{"formula": "Al(Me-amd)(CH3) on Al3Sc(111) terminated by both Al and Sc", "case": "Me-amd: N,N'-dimethylacetamidinate", "xc": "rev-vdW-DF2", "net Bader charge on the adsorbate [e]": -0.05, "work function change on adsorption (one adsorbate per 1.16 nm²) [eV]": -0.92, "highest harmonic wavenumber of the adsorbate [cm-1]": 3038}
{"formula": "CH3O adsorbed on Mo(110) precovered with 2.7 CH2CHCH2 per nm²", "case": "1.12 nm² cell", "xc": "rev-vdW-DF2", "net Bader charge on the adsorbate [e]": -0.64, "work function change on adsorption [eV]": -0.30, "highest harmonic wavenumber of the adsorbate [cm-1]": 2990}
{"formula": "SiClI2 adsorbed on the (10-12) facet of NbSi2 with Si as the terminating layer", "xc": "rev-vdW-DF2", "net Bader charge on the adsorbate [e]": -0.44, "work function change on adsorption (one adsorbate per 1.53 nm²) [eV]": 0.10, "highest harmonic wavenumber of the adsorbate [cm-1]": 475}
{"formula": "TaNF3 on N-terminated ε-TaN(10-11)", "xc": "rev-vdW-DF2", "net Bader charge on the adsorbate [e]": -0.93, "work function change on adsorption (one adsorbate per 1.12 nm²) [eV]": 0.57, "highest harmonic wavenumber of the adsorbate [cm-1]": 753}
{"formula": "H2O on hydroxyl-covered wurtzite ZnO(0001), bridging OH density 5.6 nm⁻²", "case": "molecular adsorption, coverage 0.92 nm⁻²", "xc": "r2SCAN+rVV10", "remark": "the slab has an unscreened polarization field; a bond of the surface opens", "net Bader charge on the adsorbate [e]": 0.00, "vacuum level shift on adsorption [eV]": 0.95}
{"formula": "CH2CHCHCHO adsorbed on the Ir(211) surface", "xc": "rev-vdW-DF2", "net Bader charge on the adsorbate [e]": -0.40, "work function change on adsorption (one adsorbate per 1.09 nm²) [eV]": -0.57, "highest harmonic wavenumber of the adsorbate [cm-1]": 3079}
{"formula": "H2O at the mono-H-terminated Si(111) surface, one H per topmost Si", "case": "molecular adsorption, coverage 0.87 nm⁻²", "xc": "r2SCAN+rVV10", "net Bader charge on the adsorbate [e]": -0.01, "vacuum level shift on adsorption [eV]": 0.02}
{"formula": "RuO adsorbed at the Ru/Si-terminated (110) face of CsCl-type RuSi", "xc": "rev-vdW-DF2", "net Bader charge on the adsorbate [e]": -0.42, "work function change on adsorption (one adsorbate per 0.97 nm²) [eV]": 0.62, "highest harmonic wavenumber of the adsorbate [cm-1]": 902}